crystal, system, method, remark, "segregation energy at the most favorable segregation site, referenced to the lowest-energy bulk Rh site (negative means segregation is favorable) [eV]"
Ni at the Σ9 (221)[1-10] symmetric tilt grain boundary in fcc Rh, areal solute density 1.15 atoms/nm², r2SCAN, this method missed its lab check, -0.10